hydrogen interstitial (H_i) in amorphous Ga-Zn oxide with Ga:Zn = 5:1, 174-atom supercell, sample 6, EF at the CBM, referenced to ½H2
functional: HSE06 (relaxed in HSE06)
remark: a learned potential made the glass; not checked against measurements
formation energy at the most stable site (charge +1): -0.80 eV
formation energy at the most stable site (charge -1, counting only the hydride at -1): 0.09 eV

one Ga atom on free-standing graphene with a divacancy whose 4 rim atoms are replaced by N and O in turn
functional: rev-vdW-DF2 on r2SCAN+rVV10 geometries
remark: the same calculation in r2SCAN+rVV10 missed its lab check
binding energy (at its deepest site, against the free atom, positive if bound): 2.60 eV
energy relative to the free atom (at the transition state for passing through): -0.46 eV
energy relative to an adatom on the pristine sheet (at its deepest site): -1.58 eV
energy relative to an adatom on the pristine sheet (at the transition state for passing through): 0.55 eV

pair of neutral Ga and Zr atoms in vacuum, unrestricted formalism, lowest electronic state obtained
functional: scalar-relativistic Hartree-Fock
remark: unlike r2SCAN's
net number of unpaired spins (1.8 Å apart): 5

single W adatom on free-standing pristine monolayer h-BN under 4% biaxial tensile strain, where the atom settles on the sheet
functional: r2SCAN+rVV10
remark: this method missed its lab check
distance from the sheet's mid-plane: 2.53 Å

AlF/Ir(211), slab cell with a surface area of 1.09 nm²
functional: optB88-vdW//rev-vdW-DF2
remark: not checked against measurements
mean adsorption energy per adsorbate (negative if bound) (16.4 per nm²): -3.21 eV

OH-terminated amorphous SiO2 (4.1 OH nm⁻²), reaction OH* + Hhfac → hfac* + H2O (Hhfac = hexafluoroacetylacetone (enol)), in-plane cell area 1.45 nm²
functional: optB88-vdW//r2SCAN+rVV10
remark: r2SCAN+rVV10 missed its lab check on barriers; one patch of a glass that a learned potential made; the slab has a lower form
activation barrier (from the adsorbed state): 1.20 eV
transition-state energy (relative to the separated reactants): 0.13 eV

a-In–Ga–Zn–O with cation ratio In:Ga:Zn = 1:4:1, O atom (neighbours Ga at 1.86 Å (which has 4 O), Ga at 1.92 Å (3 O), Ga at 1.92 Å (4 O); 2.67 Å from the defect) at an O vacancy (charge +1; the missing O was bonded to 1 In and 2 Ga; nearest metals In at 1.4 Å, Ga at 1.8 Å, Ga at 3.2 Å, Ga at 3.3 Å and Ga at 3.4 Å)
functional: LAK on r2SCAN geometries
remark: a learned potential made the glass; this form is never the stable one in HSE06
net s spin on the atom (in its PAW sphere): 0.006 electrons
net p spin on the atom (in its PAW sphere): 0.058 electrons

HfO2 (Pca21), S migration by the interstitial mechanism, path: the lowest for long-range travel along one line, charge -2
functional: HSE06
remark: not checked against measurements
migration barrier: 1.04 eV

4H-SiC (P63mc), Nb on C's site, 4H polytype, quasi-cubic (k) C site, charge +1, Nb relaxed off the site, no free-carrier scattering, 1e20 defects/cm³, averaged over directions
functional: HSE06 (partly with r2SCAN force constants) + T-matrix and Boltzmann transport
remark: the same calculation in r2SCAN missed its lab check on dopants that give free carriers; the defect's scattering is probably a little low; from a small supercell, whose images affect the defect strongly
lattice thermal conductivity at 200 K: 225 W/(m K)
lattice thermal conductivity at 400 K: 106 W/(m K)
lattice thermal conductivity at 600 K: 75.2 W/(m K)

a-In–Ga–Zn–O with cation ratio In:Ga:Zn = 3:1:2, O atom (neighbours Zn at 1.97 Å (which has 4 O), Zn at 2.02 Å (4 O), In at 2.08 Å (5 O), Zn at 2.10 Å (5 O); 2.47 Å from the defect) at an O vacancy (charge +2; the missing O was bonded to 2 In and 2 Zn; nearest metals Zn at 2.1 Å, In at 2.4 Å, In at 2.5 Å, Zn at 2.5 Å and In at 3.2 Å)
functional: r²SCAN
remark: not checked against measurements; a learned potential made the glass; without the cell's charged background, about 0.2 eV higher per unit of positive charge; with the core hole its sign may differ
initial-state O 1s binding-energy shift (relative to its element's mean in the defect-free film): 0.54 eV
initial-state O 1s binding-energy shift (relative to the same atom without the defect): 0.68 eV

gaseous SnH3(OMe), name: trihydrido(methoxo)tin
functional: CCSD(T)//ωB97X-D3(BJ)
remark: not checked against measurements; the ion is at best metastable
adiabatic electron affinity: -0.04 eV
anion vertical detachment energy: 1.49 eV

fluorinated anatase TiO2(001), with 4.7 terminal F per nm², etch step *TiF + *O + HF(g) + H2O(g) → *TiF-F + *O-H + H2O(g) (HF splitting its H-F bond over TiF and O, with H2O as the proton's relay), 1.28 nm² cell
functional: r2SCAN+rVV10
remark: the saddle covers only a later part of the step
Ti-F distance at the transition state (a bond that the reaction forms): 1.88 Å
O-H distance at the transition state (a bond that the reaction forms, shorter of two): 1.04 Å
O-H distance at the transition state (a bond that the reaction forms, longer of two): 1.79 Å
F-H distance at the transition state (a bond that the reaction breaks): 1.41 Å
O-H distance at the transition state (a bond that the reaction breaks): 1.00 Å
lower bound on the transition state's imaginary frequency: 73 cm-1

gas-phase dissociative electron attachment e⁻ + Se(SiMe3)Cl → Se(SiMe3)⁻ + Cl
functional: ωB97M-V//ωB97X-D3(BJ)
remark: not checked against measurements
thermochemical threshold energy at 0 K: 0.24 eV

Si(100)-(2×1):H with one H per dimer atom, TiBr4 adsorbed, in-plane cell area 1.18 nm²
functional: optB88-vdW//r2SCAN+rVV10
remark: not checked against measurements
molecular adsorption energy (negative if bound): -0.53 eV

reaction Rh(hfac)* + O* → Rh* + CF3C(O)2CHC(CF3)O* on Rh(211), hfac: hexafluoroacetylacetonate
functional: harmonic transition-state theory on rev-vdW-DF2
remark: this method missed its lab check on barriers
log10 of the forward rate constant in s⁻¹ (200 °C, per site at unit coverages): -4.1
log10 of the forward rate constant in s⁻¹ (300 °C, per site at unit coverages): -1.2
log10 of the forward rate constant in s⁻¹ (400 °C, per site at unit coverages): 0.9
log10 of the backward rate constant in s⁻¹ (300 °C, per site at unit coverages): 7.4

(benzene)(1,3-cyclohexadiene)ruthenium adsorbed on hydroxylated α-Al2O3(0001), with 15.3 bridging OH per nm², coverage 0.73 per nm², intact
functional: HSE06-D3//r2SCAN+rVV10
remark: not checked against measurements
adsorption energy (negative if bound): -0.95 eV

corundum-type gallium oxide, B_O center
functional: DD-RSH-CAM
remark: an unsure finite-size correction; the host's gap may be too wide
transition level above valence band (+5/+3): 3.10 eV
transition level below conduction band (+5/+3): 2.80 eV

CH3CH(CH3)CH(CH3)CH3 adsorbed on Ru(10-11)
functional: optB88-vdW//rev-vdW-DF2
remark: the same calculation in rev-vdW-DF2 missed its lab check on binding energies
harmonic free energy of adsorption at 10 Pa (200 °C): 0.26 eV
harmonic free energy of adsorption at 10 Pa (300 °C): 0.50 eV
harmonic free energy of adsorption at 10 Pa (400 °C): 0.74 eV

otherwise unpassivated GaAs(110) surface, reaction Ga(CH3)2* → GaCH3* + CH3(g) (desorption of a radical) at a surface As atom, in-plane supercell area 1.35 nm²
functional: r2SCAN+rVV10
remark: not checked against measurements; includes a rearrangement of the surface
desorption energy: 2.65 eV

Ce-doped monoclinic ZrO2 (P21/c) with 9.38% of cation sites substituted, relaxed lattice parameters and positions (zero stress), one Zr29Ce3O64 SQS, no configurational averaging
functional: r2SCAN+rVV10
mean static permittivity (at fixed strain): 21.1
lowest principal static permittivity (at fixed strain): 17.6
middle principal static permittivity (at fixed strain): 22.0
highest principal static permittivity (at fixed strain): 23.7

gaseous TiCp(OH)2, name: (cyclopentadienyl)dihydroxotitanium
functional: ωB97X-D3(BJ)
shortest Ti-C distance (center to ligand): 2.347 Å
longest Ti-C distance (center to ligand): 2.374 Å
Ti-O distance (center to ligand): 1.824 Å
smallest Cp-Ti-O angle: 122 degrees
largest Cp-Ti-O angle: 124 degrees
O-Ti-O angle: 114 degrees

gas-phase dissociation PCl2(NHMe) → PCl(NHMe) + Cl
functional: ωB97M-V//ωB97X-D3(BJ)
remark: not checked against measurements
bond dissociation energy at 0 K: 3.58 eV

reaction [AlCl2(H2O)4]⁺(aq) ⇌ [AlCl2(OH)(H2O)3](aq) + H⁺(aq)
functional: PBE0-D3(BJ)/SMD//B3LYP-D4 with 12 explicit outer waters
remark: the same calculation in ωB97M-V/SMD missed its lab check; the method's mean absolute error on like measurements is 2.2 log units; a structure keeps a stray imaginary mode
pKa at 25 °C: 5.7

SiH2Br* → SiHBr* + H* on Mo(321)
functional: r2SCAN+rVV10//rev-vdW-DF2
remark: not checked against measurements
reaction energy (each species adsorbed separately): -0.89 eV